Simulation summary

* Al2InScN4 (space group P3m1, #156), (11-20) surface plane, 8.3 Å film: r²SCAN IP 4.9 eV
* PtTaHfSe6 (space group Cm, #8), two-dimensional crystal, 1 layer: PBE+D3(BJ) (remark: doubtful) DOS near E_F (about ±0.2 eV) 0.426 states/eV per atom
* gallium(II) selenide, two-dimensional crystal: PBE a 3.824 Å, distance between the outermost atomic planes 4.831 Å
* MoSeTe (space group Pm, #6), two-dimensional crystal, 1 layer: PBE+D3(BJ) (remark: doubtful: the gap is so narrow that the bands may be crossed or inverted) calculated E_gap 0.1 eV
* AuMg3 (space group P63/mmc, #194), (0001) surface plane, 17.1 Å film: EAM (force field) surface formation energy 0.3 J/m²
* PtPdAsI (space group R3m, #160), two-dimensional crystal, 2 layers: optB88-vdW DOS near E_F (about ±0.2 eV) 0.414 states/eV per atom
* HfPdO3 (space group R-3, #148), (11-20) surface plane, 8.2 Å film: PBEsol (remark: doubtful: it includes the strain energy of another functional's geometry) surface formation energy 0.3 J/m²
* RuCuBC (space group Amm2), (010) surface, 7.0 Å film: rev-vdW-DF2 calculated E_gap 0.0 eV
* ThCr2Si2-type Pd2LaAs2, (1 0 0) surface plane, 6.4 Å film: SevenNet-0 (machine-learned potential) surface formation energy 0.7 J/m²
* zinc tin trioxide (space group C2/m, #12), (0 0 1) surface plane, 22.6 Å film: PBEsol surface formation energy 0.9 J/m²
* CuCo (space group P63/mmc, #194), (10-10) surface plane, 8.6 Å film: SevenNet-0 (machine-learned potential) surface formation energy 1.6 J/m²
* Zn2STe (space group R3m), (11-20) surface, 4.0 Å film: PBEsol surface formation energy 0.2 J/m²
* Sr2SeS (space group P4/mmm, #123): r²SCAN+D3(BJ) electron effective mass m* 0.40 m_0
* Sn4S4SeTe3 (space group R3m, #160), neutral vacant S site (site 1 of 2), 24-atom cell, from the pure elements: PBEsol formation enthalpy 1.4 eV
* Al2GaIn2P5 (space group R3m, #160), (11-20) surface plane, 8.0 Å film: r²SCAN0 E_vac − E_CBM 3.6 eV
* MoTaSe4 (space group Cm, #8), two-dimensional crystal, 1 layer: PBEsol (remark: doubtful: it includes the strain energy of another functional's geometry) energy of cleavage 0.1 J/m²